Relaxed structures from a DFT study of these cases:
- H2 adsorbed on hydroxylated monoclinic ZrO2(-111), with 4.5 bridging OH per nm², carrying the product of O-H* + MoOCl4 → O-MoOCl3* + HCl
- the reaction MoOCl3* + H2 → MoHOCl2* + HCl on hydroxylated monoclinic ZrO2(-111), with 4.5 bridging OH per nm², carrying the product of O-H* + MoOCl4 → O-MoOCl3* + HCl
- the reaction MoOCl3* + H2 → MoHCl3(OH)* on hydroxylated monoclinic ZrO2(-111), with 4.5 bridging OH per nm², carrying the product of O-H* + MoOCl4 → O-MoOCl3* + HCl

They can include metastable forms and reference structures, such as a clean host or a free molecule. Learned potentials proposed many of the starting structures, and made any amorphous part.

A slab (Cl3H13MoO79Zr36), relaxed in r2SCAN+rVV10 with the first 45 atoms held:
132
Lattice="11.9703 0 0 -4.9808 11.1149 0 0 0 30" pbc="T T F"
H 0.136 2.003 6.001
H 6.455 5.707 6.001
H 0.808 9.414 6
H 7.439 2.71 6.131
H 1.79 6.416 6.131
H -3.862 10.115 6.135
O -0.314 2.757 6.399
O 6.005 6.461 6.4
O 0.357 10.167 6.4
O 7.946 3.331 6.665
O 2.297 7.037 6.664
O -3.355 10.739 6.665
O 10.665 0.424 7.316
O 5.014 4.129 7.315
O -0.636 7.834 7.316
O 4.15 0.677 7.63
O 8.146 0.699 7.563
Zr 9.684 2.355 7.648
O -1.501 4.382 7.631
O 2.496 4.404 7.561
Zr 4.033 6.059 7.648
O -3.154 8.109 7.562
O 4.819 8.087 7.63
Zr -1.617 9.764 7.648
Zr 3.741 2.632 8.046
Zr -1.91 6.337 8.046
Zr 4.411 10.042 8.046
Zr 6.226 0.108 8.101
Zr 0.575 3.813 8.1
Zr 6.894 7.518 8.101
O 1.75 2.014 8.175
O 8.07 5.719 8.178
O 2.42 9.424 8.178
Zr 0.501 0.4 8.405
Zr 6.821 4.106 8.405
Zr 1.17 7.811 8.405
O 5.89 2.14 8.743
O 0.24 5.845 8.743
O 6.559 9.55 8.743
O -0.659 2.231 9.026
O 5.661 5.936 9.027
O 0.01 9.641 9.027
O 8.57 3.07 9.241
O 2.919 6.775 9.241
O -2.731 10.48 9.24
O 3.802 3.02 9.994
O -1.851 6.724 9.979
O 4.464 10.411 9.986
O 6.684 0.182 10.323
O 1.041 3.901 10.318
O 7.342 7.607 10.313
O 0.245 0.32 10.544
O 6.554 4.02 10.544
O 0.92 7.724 10.547
Zr -0.097 5.734 10.837
Zr 6.231 9.446 10.843
Zr 5.553 2.034 10.867
O 4.245 0.465 11.007
O -1.405 4.17 11.004
O 4.914 7.874 11.048
Zr -0.279 2.345 11.165
Zr 6.046 6.04 11.168
Zr 0.391 9.744 11.174
Zr 8.616 3.555 11.251
Zr 2.977 7.255 11.276
Zr -2.679 10.973 11.256
O 9.742 1.724 11.403
O 4.094 5.436 11.446
O -1.557 9.143 11.413
Zr 8.424 0.161 11.578
Zr 2.796 3.848 11.595
Zr -2.875 7.574 11.571
O 1.783 1.885 11.892
O 8.102 5.584 11.854
O 2.46 9.256 11.912
O 7.305 1.993 12.094
O 1.643 5.697 12.106
O -3.997 9.407 12.097
O -1.118 6.601 12.421
O 5.213 10.314 12.429
O 4.541 2.883 12.478
O -0.222 2.83 13.181
O 6.092 6.514 13.205
O 0.454 10.262 13.186
O 8.983 3.649 13.376
O -2.314 11.065 13.383
O 3.334 7.309 13.533
O 8.086 0.054 13.672
O 2.51 3.8 13.712
O -3.206 7.457 13.666
Zr 1.502 1.786 14.032
Zr 7.869 5.455 14.006
Zr 2.186 9.201 14.048
O 6.552 3.876 14.184
O 0.902 7.595 14.246
O 0.271 0.18 14.255
Zr 7.737 2.082 14.312
Zr 1.983 5.782 14.264
Zr -3.503 9.51 14.306
Zr -1.103 6.97 14.372
Zr 5.249 10.712 14.363
Zr 4.611 3.238 14.479
O 0.108 5.169 14.705
O 5.796 1.49 14.759
O 9.822 1.532 14.758
Zr -1.367 3.537 14.778
Zr 5.146 7.4 14.796
O -1.475 8.94 14.757
O 6.506 8.934 14.758
Zr -0.684 10.965 14.772
O 3.309 1.745 15.089
O -2.334 5.448 15.105
O 3.995 9.194 15.085
O 3.969 5.298 15.238
O 6.84 6.294 15.635
O 0.348 2.56 15.72
O 1.048 10.016 15.735
O 8.598 3.126 15.996
O -2.63 10.547 16.021
H 0.915 3.027 16.356
H 1.913 0.172 16.458
H 8.11 3.799 16.483
H 6.75 5.987 16.542
O 2.068 6.301 16.48
H 0.971 9.418 16.485
H -0.32 6.945 16.87
H -0.879 7.444 16.923
O 2.392 3.74 17.073
Mo 3.257 5.195 17.147
Cl 5.347 3.79 17.203
Cl 4.797 7.332 17.385
Cl 3.213 5.434 19.411

A slab (Cl3H13MoO79Zr36), relaxed in r2SCAN+rVV10 with the first 45 atoms held:
132
Lattice="11.9703 0 0 -4.9808 11.1149 0 0 0 30" pbc="T T F"
H 0.136 2.003 6.001
H 6.455 5.707 6.001
H 0.808 9.414 6
H 7.439 2.71 6.131
H 1.79 6.416 6.131
H -3.862 10.115 6.135
O -0.314 2.757 6.399
O 6.005 6.461 6.4
O 0.357 10.167 6.4
O 7.946 3.331 6.665
O 2.297 7.037 6.664
O -3.355 10.739 6.665
O 10.665 0.424 7.316
O 5.014 4.129 7.315
O -0.636 7.834 7.316
O 4.15 0.677 7.63
O 8.146 0.699 7.563
Zr 9.684 2.355 7.648
O -1.501 4.382 7.631
O 2.496 4.404 7.561
Zr 4.033 6.059 7.648
O -3.154 8.109 7.562
O 4.819 8.087 7.63
Zr -1.617 9.764 7.648
Zr 3.741 2.632 8.046
Zr -1.91 6.337 8.046
Zr 4.411 10.042 8.046
Zr 6.226 0.108 8.101
Zr 0.575 3.813 8.1
Zr 6.894 7.518 8.101
O 1.75 2.014 8.175
O 8.07 5.719 8.178
O 2.42 9.424 8.178
Zr 0.501 0.4 8.405
Zr 6.821 4.106 8.405
Zr 1.17 7.811 8.405
O 5.89 2.14 8.743
O 0.24 5.845 8.743
O 6.559 9.55 8.743
O -0.659 2.231 9.026
O 5.661 5.936 9.027
O 0.01 9.641 9.027
O 8.57 3.07 9.241
O 2.919 6.775 9.241
O -2.731 10.48 9.24
O 3.803 3.021 9.993
O -1.851 6.723 9.977
O 4.463 10.412 9.986
O 6.683 0.182 10.323
O 1.041 3.901 10.318
O 7.34 7.606 10.31
O 0.245 0.321 10.544
O 6.555 4.02 10.544
O 0.921 7.724 10.546
Zr -0.094 5.732 10.833
Zr 6.23 9.448 10.843
Zr 5.553 2.035 10.867
O 4.245 0.465 11.008
O -1.405 4.171 11.005
O 4.913 7.873 11.049
Zr -0.28 2.346 11.171
Zr 6.045 6.039 11.168
Zr 0.391 9.744 11.174
Zr 8.617 3.555 11.254
Zr 2.977 7.255 11.277
Zr -2.679 10.972 11.256
O 9.742 1.724 11.406
O 4.094 5.437 11.447
O -1.557 9.141 11.411
Zr 8.424 0.162 11.577
Zr 2.796 3.849 11.595
Zr -2.879 7.577 11.563
O 1.785 1.885 11.89
O 8.103 5.584 11.854
O 2.46 9.256 11.914
O 7.306 1.994 12.092
O 1.642 5.697 12.106
O -3.998 9.407 12.093
O -1.117 6.604 12.411
O 5.211 10.312 12.429
O 4.539 2.882 12.476
O -0.226 2.831 13.188
O 6.094 6.516 13.206
O 0.451 10.256 13.19
O 8.991 3.649 13.384
O -2.308 11.054 13.382
O 3.333 7.309 13.535
O 8.09 0.057 13.672
O 2.51 3.801 13.712
O -3.203 7.462 13.657
Zr 1.507 1.781 14.027
Zr 7.871 5.455 14.005
Zr 2.187 9.201 14.05
O 0.271 0.176 14.235
O 6.551 3.878 14.173
O 0.902 7.595 14.25
Zr 7.736 2.082 14.311
Zr 1.982 5.781 14.267
Zr -3.503 9.507 14.308
Zr -1.104 6.969 14.351
Zr 5.25 10.715 14.363
Zr 4.612 3.238 14.478
O 0.104 5.173 14.709
O 5.798 1.491 14.757
O 9.822 1.534 14.782
Zr -1.364 3.539 14.801
Zr 5.146 7.4 14.797
O -1.474 8.929 14.789
O 6.506 8.937 14.763
Zr -0.684 10.96 14.777
O 3.313 1.742 15.085
O -2.335 5.462 15.103
O 3.997 9.195 15.084
O 3.966 5.298 15.24
O 6.84 6.296 15.632
O 0.37 2.538 15.705
O 1.056 10.021 15.736
O 8.569 3.131 15.998
O -2.643 10.558 16.016
H 1.899 0.186 16.446
H 0.925 2.994 16.36
H 8.062 3.798 16.475
O 2.063 6.3 16.483
H 0.988 9.435 16.497
H 6.785 6.041 16.557
O 2.382 3.741 17.08
Mo 3.251 5.194 17.148
Cl 5.339 3.781 17.199
H -0.818 4.498 17.31
Cl 4.799 7.331 17.385
H -1.304 3.965 17.505
Cl 3.222 5.433 19.413

A slab (Cl2H12MoO79Zr36), relaxed in r2SCAN+rVV10 with the first 45 atoms held:
130
Lattice="11.9703 0 0 -4.9808 11.1149 0 0 0 30" pbc="T T F"
H 0.136 2.003 6.001
H 6.455 5.707 6.001
H 0.808 9.414 6
H 7.439 2.71 6.131
H 1.79 6.416 6.131
H -3.862 10.115 6.135
O -0.314 2.757 6.399
O 6.005 6.461 6.4
O 0.357 10.167 6.4
O 7.946 3.331 6.665
O 2.297 7.037 6.664
O -3.355 10.739 6.665
O 10.665 0.424 7.316
O 5.014 4.129 7.315
O -0.636 7.834 7.316
O 4.15 0.677 7.63
O 8.146 0.699 7.563
Zr 9.684 2.355 7.648
O -1.501 4.382 7.631
O 2.496 4.404 7.561
Zr 4.033 6.059 7.648
O -3.154 8.109 7.562
O 4.819 8.087 7.63
Zr -1.617 9.764 7.648
Zr 3.741 2.632 8.046
Zr -1.91 6.337 8.046
Zr 4.411 10.042 8.046
Zr 6.226 0.108 8.101
Zr 0.575 3.813 8.1
Zr 6.894 7.518 8.101
O 1.75 2.014 8.175
O 8.07 5.719 8.178
O 2.42 9.424 8.178
Zr 0.501 0.4 8.405
Zr 6.821 4.106 8.405
Zr 1.17 7.811 8.405
O 5.89 2.14 8.743
O 0.24 5.845 8.743
O 6.559 9.55 8.743
O -0.659 2.231 9.026
O 5.661 5.936 9.027
O 0.01 9.641 9.027
O 8.57 3.07 9.241
O 2.919 6.775 9.241
O -2.731 10.48 9.24
O 3.802 3.019 9.993
O -1.854 6.723 9.977
O 4.463 10.41 9.987
O 6.684 0.182 10.324
O 1.04 3.899 10.318
O 7.34 7.607 10.311
O 0.245 0.319 10.544
O 6.555 4.02 10.544
O 0.92 7.725 10.545
Zr -0.097 5.733 10.832
Zr 6.231 9.447 10.843
Zr 5.554 2.033 10.866
O 4.246 0.464 11.009
O -1.403 4.17 11.01
O 4.914 7.873 11.05
Zr -0.279 2.343 11.168
Zr 6.045 6.039 11.17
Zr 0.39 9.743 11.175
Zr 8.616 3.556 11.253
Zr 2.977 7.254 11.275
Zr -2.679 10.972 11.258
O 9.741 1.724 11.402
O 4.094 5.436 11.448
O -1.559 9.142 11.412
Zr 8.425 0.161 11.579
Zr 2.795 3.847 11.595
Zr -2.881 7.577 11.566
O 1.785 1.882 11.894
O 8.1 5.585 11.858
O 2.461 9.254 11.914
O 7.308 1.994 12.094
O 1.642 5.699 12.099
O -3.999 9.408 12.099
O -1.122 6.609 12.408
O 5.217 10.316 12.43
O 4.541 2.881 12.473
O -0.226 2.812 13.187
O 6.093 6.519 13.207
O 0.451 10.253 13.19
O 8.99 3.654 13.38
O -2.312 11.058 13.387
O 3.331 7.306 13.539
O 8.089 0.053 13.672
O 2.503 3.797 13.708
O -3.206 7.458 13.665
Zr 1.505 1.786 14.036
Zr 7.867 5.457 14.014
Zr 2.186 9.2 14.05
O 6.56 3.874 14.177
O 0.897 7.597 14.248
O 0.276 0.177 14.273
Zr 7.743 2.08 14.312
Zr 1.971 5.783 14.259
Zr -3.498 9.509 14.316
Zr -1.109 6.966 14.35
Zr 5.253 10.71 14.365
Zr 4.62 3.229 14.474
O 5.802 1.482 14.748
O 0.089 5.168 14.655
O 9.826 1.53 14.761
Zr -1.366 3.541 14.782
Zr 5.145 7.397 14.8
O -1.473 8.93 14.781
O 6.509 8.926 14.764
Zr -0.682 10.961 14.779
O 3.313 1.746 15.092
O -2.336 5.458 15.117
O 3.998 9.193 15.086
O 3.984 5.274 15.215
O 0.374 2.587 15.724
O 6.825 6.285 15.651
O 1.055 10.018 15.737
O 8.607 3.126 15.996
O -2.624 10.553 16.025
H 0.918 3.014 16.407
H 1.922 0.181 16.459
H 8.118 3.792 16.492
H 6.681 5.89 16.518
O 2.006 6.241 16.479
H 0.98 9.427 16.493
Mo 3.246 5.156 17.091
Cl 5.349 3.734 17.182
O 2.37 3.72 17.307
Cl 4.718 7.302 17.394
H 3.625 5.323 18.746

A slab (Cl3H13MoO79Zr36), relaxed in r2SCAN+rVV10 with the first 45 atoms held:
132
Lattice="11.9703 0 0 -4.9808 11.1149 0 0 0 30" pbc="T T F"
H 0.136 2.003 6.001
H 6.455 5.707 6.001
H 0.808 9.414 6
H 7.439 2.71 6.131
H 1.79 6.416 6.131
H -3.862 10.115 6.135
O -0.314 2.757 6.399
O 6.005 6.461 6.4
O 0.357 10.167 6.4
O 7.946 3.331 6.665
O 2.297 7.037 6.664
O -3.355 10.739 6.665
O 10.665 0.424 7.316
O 5.014 4.129 7.315
O -0.636 7.834 7.316
O 4.15 0.677 7.63
O 8.146 0.699 7.563
Zr 9.684 2.355 7.648
O -1.501 4.382 7.631
O 2.496 4.404 7.561
Zr 4.033 6.059 7.648
O -3.154 8.109 7.562
O 4.819 8.087 7.63
Zr -1.617 9.764 7.648
Zr 3.741 2.632 8.046
Zr -1.91 6.337 8.046
Zr 4.411 10.042 8.046
Zr 6.226 0.108 8.101
Zr 0.575 3.813 8.1
Zr 6.894 7.518 8.101
O 1.75 2.014 8.175
O 8.07 5.719 8.178
O 2.42 9.424 8.178
Zr 0.501 0.4 8.405
Zr 6.821 4.106 8.405
Zr 1.17 7.811 8.405
O 5.89 2.14 8.743
O 0.24 5.845 8.743
O 6.559 9.55 8.743
O -0.659 2.231 9.026
O 5.661 5.936 9.027
O 0.01 9.641 9.027
O 8.57 3.07 9.241
O 2.919 6.775 9.241
O -2.731 10.48 9.24
O 3.802 3.02 9.994
O -1.851 6.724 9.979
O 4.464 10.411 9.986
O 6.683 0.183 10.323
O 1.041 3.901 10.318
O 7.342 7.607 10.312
O 0.245 0.32 10.544
O 6.554 4.02 10.544
O 0.92 7.724 10.546
Zr -0.097 5.735 10.837
Zr 6.231 9.446 10.843
Zr 5.553 2.034 10.867
O 4.245 0.465 11.007
O -1.405 4.17 11.004
O 4.914 7.874 11.048
Zr -0.279 2.345 11.165
Zr 6.046 6.04 11.168
Zr 0.391 9.744 11.174
Zr 8.616 3.555 11.251
Zr 2.977 7.255 11.276
Zr -2.679 10.973 11.256
O 9.741 1.724 11.403
O 4.094 5.436 11.446
O -1.557 9.143 11.413
Zr 8.424 0.161 11.578
Zr 2.795 3.848 11.594
Zr -2.875 7.574 11.571
O 1.783 1.885 11.892
O 8.102 5.584 11.854
O 2.46 9.256 11.912
O 7.305 1.993 12.094
O 1.643 5.696 12.106
O -3.997 9.408 12.097
O -1.118 6.601 12.421
O 5.213 10.314 12.429
O 4.541 2.883 12.478
O -0.222 2.83 13.181
O 6.092 6.514 13.205
O 0.454 10.262 13.187
O 8.983 3.65 13.376
O -2.314 11.065 13.383
O 3.334 7.309 13.533
O 8.086 0.054 13.672
O 2.51 3.8 13.712
O -3.207 7.457 13.666
Zr 1.502 1.786 14.032
Zr 7.87 5.455 14.006
Zr 2.185 9.201 14.048
O 6.552 3.876 14.183
O 0.902 7.595 14.245
O 0.271 0.18 14.255
Zr 7.736 2.081 14.312
Zr 1.982 5.782 14.264
Zr -3.504 9.51 14.305
Zr -1.103 6.97 14.372
Zr 5.248 10.711 14.363
Zr 4.611 3.238 14.479
O 0.108 5.169 14.706
O 5.796 1.49 14.76
O 9.821 1.532 14.758
Zr -1.368 3.537 14.779
Zr 5.145 7.399 14.796
O -1.476 8.94 14.757
O 6.505 8.934 14.758
Zr -0.685 10.965 14.773
O 3.309 1.745 15.089
O -2.335 5.449 15.106
O 3.994 9.194 15.085
O 3.97 5.298 15.238
O 6.839 6.294 15.635
O 0.348 2.56 15.72
O 1.049 10.016 15.734
O 8.599 3.126 15.996
O -2.629 10.547 16.022
H 0.915 3.027 16.356
H 1.915 0.172 16.46
H 8.112 3.801 16.481
H 6.754 5.992 16.544
O 2.068 6.302 16.479
H 0.981 9.427 16.492
H -0.324 6.942 16.865
H -0.88 7.443 16.921
O 2.392 3.741 17.072
Mo 3.257 5.196 17.146
Cl 5.346 3.791 17.204
Cl 4.798 7.333 17.386
Cl 3.212 5.435 19.411

A slab (Cl3H13MoO79Zr36), relaxed in r2SCAN+rVV10 with the first 45 atoms held:
132
Lattice="11.9703 0 0 -4.9808 11.1149 0 0 0 30" pbc="T T F"
H 0.136 2.003 6.001
H 6.455 5.707 6.001
H 0.808 9.414 6
H 7.439 2.71 6.131
H 1.79 6.416 6.131
H -3.862 10.115 6.135
O -0.314 2.757 6.399
O 6.005 6.461 6.4
O 0.357 10.167 6.4
O 7.946 3.331 6.665
O 2.297 7.037 6.664
O -3.355 10.739 6.665
O 10.665 0.424 7.316
O 5.014 4.129 7.315
O -0.636 7.834 7.316
O 4.15 0.677 7.63
O 8.146 0.699 7.563
Zr 9.684 2.355 7.648
O -1.501 4.382 7.631
O 2.496 4.404 7.561
Zr 4.033 6.059 7.648
O -3.154 8.109 7.562
O 4.819 8.087 7.63
Zr -1.617 9.764 7.648
Zr 3.741 2.632 8.046
Zr -1.91 6.337 8.046
Zr 4.411 10.042 8.046
Zr 6.226 0.108 8.101
Zr 0.575 3.813 8.1
Zr 6.894 7.518 8.101
O 1.75 2.014 8.175
O 8.07 5.719 8.178
O 2.42 9.424 8.178
Zr 0.501 0.4 8.405
Zr 6.821 4.106 8.405
Zr 1.17 7.811 8.405
O 5.89 2.14 8.743
O 0.24 5.845 8.743
O 6.559 9.55 8.743
O -0.659 2.231 9.026
O 5.661 5.936 9.027
O 0.01 9.641 9.027
O 8.57 3.07 9.241
O 2.919 6.775 9.241
O -2.731 10.48 9.24
O 3.802 3.019 9.994
O -1.851 6.724 9.977
O 4.463 10.412 9.986
O 6.683 0.183 10.324
O 1.042 3.899 10.318
O 7.34 7.607 10.311
O 0.245 0.321 10.544
O 6.554 4.02 10.544
O 0.92 7.724 10.546
Zr -0.094 5.732 10.833
Zr 6.23 9.447 10.843
Zr 5.552 2.035 10.868
O 4.245 0.465 11.009
O -1.404 4.17 11.003
O 4.914 7.873 11.05
Zr -0.279 2.344 11.167
Zr 6.044 6.039 11.169
Zr 0.391 9.745 11.175
Zr 8.617 3.556 11.251
Zr 2.976 7.255 11.277
Zr -2.679 10.972 11.258
O 9.742 1.725 11.404
O 4.093 5.436 11.446
O -1.557 9.142 11.413
Zr 8.423 0.162 11.579
Zr 2.796 3.847 11.597
Zr -2.879 7.576 11.564
O 1.785 1.883 11.896
O 8.102 5.585 11.852
O 2.459 9.257 11.913
O 7.307 1.994 12.094
O 1.643 5.697 12.106
O -3.999 9.408 12.095
O -1.119 6.601 12.412
O 5.212 10.314 12.429
O 4.541 2.883 12.478
O -0.222 2.832 13.182
O 6.092 6.511 13.207
O 0.45 10.257 13.19
O 8.988 3.655 13.377
O -2.311 11.056 13.386
O 3.332 7.31 13.533
O 8.085 0.054 13.673
O 2.51 3.801 13.714
O -3.201 7.46 13.658
Zr 1.502 1.785 14.034
Zr 7.871 5.456 14.006
Zr 2.186 9.201 14.05
O 0.271 0.18 14.25
O 6.554 3.876 14.179
O 0.9 7.596 14.246
Zr 7.736 2.083 14.312
Zr 1.983 5.783 14.267
Zr -3.502 9.508 14.311
Zr -1.103 6.968 14.353
Zr 5.249 10.712 14.363
Zr 4.612 3.239 14.482
O 0.105 5.174 14.706
O 5.798 1.489 14.76
O 9.822 1.533 14.757
Zr -1.367 3.539 14.781
Zr 5.146 7.399 14.799
O -1.473 8.928 14.788
O 6.507 8.936 14.76
Zr -0.683 10.962 14.778
O 3.31 1.744 15.087
O -2.334 5.46 15.116
O 3.996 9.193 15.085
O 3.969 5.3 15.237
O 6.841 6.298 15.626
O 0.347 2.559 15.719
O 1.053 10.019 15.737
O 8.601 3.132 15.993
O -2.638 10.554 16.02
H 0.912 3.03 16.355
H 1.904 0.181 16.453
H 8.12 3.806 16.486
O 2.079 6.319 16.477
H 0.979 9.426 16.492
H 6.842 6.086 16.563
O 2.372 3.757 17.07
Mo 3.254 5.202 17.146
Cl 5.325 3.77 17.195
Cl 4.813 7.33 17.388
H 8.482 5.584 18.038
H 7.91 5.284 18.409
Cl 3.223 5.435 19.411

A slab (Cl3H13MoO79Zr36), relaxed in r2SCAN+rVV10 with the first 45 atoms held:
132
Lattice="11.9703 0 0 -4.9808 11.1149 0 0 0 30" pbc="T T F"
H 0.136 2.003 6.001
H 6.455 5.707 6.001
H 0.808 9.414 6
H 7.439 2.71 6.131
H 1.79 6.416 6.131
H -3.862 10.115 6.135
O -0.314 2.757 6.399
O 6.005 6.461 6.4
O 0.357 10.167 6.4
O 7.946 3.331 6.665
O 2.297 7.037 6.664
O -3.355 10.739 6.665
O 10.665 0.424 7.316
O 5.014 4.129 7.315
O -0.636 7.834 7.316
O 4.15 0.677 7.63
O 8.146 0.699 7.563
Zr 9.684 2.355 7.648
O -1.501 4.382 7.631
O 2.496 4.404 7.561
Zr 4.033 6.059 7.648
O -3.154 8.109 7.562
O 4.819 8.087 7.63
Zr -1.617 9.764 7.648
Zr 3.741 2.632 8.046
Zr -1.91 6.337 8.046
Zr 4.411 10.042 8.046
Zr 6.226 0.108 8.101
Zr 0.575 3.813 8.1
Zr 6.894 7.518 8.101
O 1.75 2.014 8.175
O 8.07 5.719 8.178
O 2.42 9.424 8.178
Zr 0.501 0.4 8.405
Zr 6.821 4.106 8.405
Zr 1.17 7.811 8.405
O 5.89 2.14 8.743
O 0.24 5.845 8.743
O 6.559 9.55 8.743
O -0.659 2.231 9.026
O 5.661 5.936 9.027
O 0.01 9.641 9.027
O 8.57 3.07 9.241
O 2.919 6.775 9.241
O -2.731 10.48 9.24
O 3.795 3.012 9.994
O -1.86 6.705 9.983
O 4.466 10.415 9.988
O 6.679 0.184 10.323
O 1.041 3.89 10.321
O 7.342 7.608 10.312
O 0.255 0.328 10.549
O 6.556 4.02 10.541
O 0.915 7.718 10.551
Zr -0.085 5.727 10.84
Zr 6.228 9.444 10.842
Zr 5.55 2.035 10.867
O 4.246 0.457 11.031
O -1.403 4.175 11.04
O 4.914 7.879 11.052
Zr -0.274 2.348 11.172
Zr 8.613 3.554 11.245
Zr 6.039 6.042 11.166
Zr 0.387 9.741 11.165
Zr 2.966 7.252 11.291
Zr -2.68 10.967 11.26
O 9.741 1.73 11.404
O 4.095 5.434 11.423
O -1.576 9.146 11.39
Zr 8.421 0.159 11.577
Zr 2.823 3.849 11.615
Zr -2.881 7.576 11.57
O 1.793 1.89 11.928
O 8.086 5.58 11.868
O 2.446 9.273 11.899
O 7.311 1.991 12.094
O 1.636 5.668 12.121
O -4.014 9.409 12.111
O -1.096 6.659 12.412
O 5.231 10.334 12.437
O 4.554 2.864 12.463
O -0.218 2.784 13.202
O 6.047 6.489 13.217
O 0.418 10.152 13.202
O 8.96 3.646 13.383
O 3.267 7.331 13.446
O -2.353 11.04 13.397
O 8.074 0.044 13.671
O -3.234 7.444 13.66
O 2.637 3.819 13.767
Zr 1.499 1.777 14.038
Zr 7.816 5.454 14.018
Zr 2.16 9.166 14.048
O 6.532 3.84 14.214
Zr 7.739 2.062 14.305
Zr 1.953 5.746 14.338
Zr -3.523 9.492 14.325
O 0.281 0.212 14.403
Zr -1.128 6.932 14.363
Zr 5.239 10.704 14.371
Zr 4.628 3.101 14.525
O 0.009 5.115 14.535
O 0.917 7.541 14.54
O 5.777 1.416 14.698
O 9.813 1.525 14.779
Zr -1.418 3.558 14.757
Zr 5.098 7.424 14.804
O -1.491 8.897 14.753
O 6.5 8.974 14.79
Zr -0.71 10.881 14.802
O 3.278 1.657 15.117
O -2.388 5.468 15.136
O 3.964 9.201 15.076
O 3.711 6.049 15.566
O 6.762 6.271 15.628
O 0.317 2.659 15.812
O 1.046 10.019 15.755
O 8.579 3.113 15.999
O -2.59 10.466 16.061
O 1.939 4.789 16.304
H 0.06 1.937 16.396
H 2.002 0.113 16.503
H 8.075 3.78 16.479
H 0.999 9.402 16.494
H 1.307 4.1 16.558
H 6.807 6.19 16.585
Cl 4.928 3.762 17
Mo 3.169 5.89 17.483
Cl 5.061 7.604 17.523
O 2.029 7.078 17.737
H 2.415 4.701 18.358
Cl 4.011 5.598 19.67
